Computed values

r²SCAN with HSE06's shift predicts that amorphous Hf43La39Ti18 oxide (remark: a learned potential made the glass) has a computed Tauc gap of 4.64 eV and a refractive index at 633 nm of 2.098.
r²SCAN predicts that amorphous Hf₀.₈₃Al₀.₁₇O₁.₉₁₅ (remark: a learned potential made the glass) has a static dielectric constant of 17.4.
r²SCAN+D3 predicts that amorphous Sb24Ge11.5Ga10S34.9Se19.6 (remark: a learned potential made the glass) has a formation energy of -0.298 eV/atom.
r²SCAN gives amorphous Ga₀.₇₂Si₀.₂₈O₁.₆₄ (remark: a learned potential made the glass) a static dielectric constant of 8.21.
r²SCAN+rVV10 gives amorphous Si₀.₆₂Y₀.₂₂B₀.₁₆OxNy (N/(N+O) = 0.25) (remark: a learned potential made the glass) a density of 3.194 g/cm³, a Young's modulus of 98.2 GPa, a mean coordination of the cations of 4.37, a mean bond length of 1.859 Å and a formation energy of -2.57 eV/atom.
r²SCAN predicts that amorphous Si₀.₆₉Al₀.₃₁OxNy (N/(N+O) = 0.65) (remark: a learned potential made the glass) has a static dielectric constant of 8.29.
r²SCAN+D3 predicts that amorphous Ge₃₆S₄₅Si₁₉ (remark: a learned potential made the glass) has a computed gap without tail states of 1.74 eV.
r²SCAN+rVV10 gives amorphous Ge20In20Sb15Se45 (remark: a learned potential made the glass) a density of 5.447 g/cm³, a Young's modulus of 32.3 GPa, a mean coordination of 3.35, a mean bond length of 2.665 Å and a formation energy of -0.261 eV/atom.
r²SCAN+rVV10 predicts that amorphous Ti₀.₅₈Bi₀.₃₃Zr₀.₀₉O₁.₈₃₅ (remark: a learned potential made the glass) has a density of 6.044 g/cm³, a Young's modulus of 94.0 GPa, a mean coordination of the cations of 5.85, a mean bond length of 2.105 Å and a formation energy of -2.77 eV/atom.
r²SCAN+rVV10 predicts that amorphous Al70Ti18Zr12 oxide (remark: a learned potential made the glass) has a density of 3.680 g/cm³, a Young's modulus of 151 GPa, a mean coordination of the cations of 5.04, a mean bond length of 1.884 Å and a formation energy of -3.29 eV/atom.
r²SCAN+rVV10 predicts that amorphous Hf₀.₅₃Al₀.₄₇O₁.₇₆₅ (remark: a learned potential made the glass) has a density of 7.025 g/cm³, a Young's modulus of 153 GPa, a mean coordination of the cations of 5.59, a mean bond length of 1.990 Å and a formation energy of -3.50 eV/atom.
r²SCAN gives amorphous Pb₀.₅Ba₀.₂Te₀.₃O₁.₃ (remark: a learned potential made the glass) a static dielectric constant of 15.1.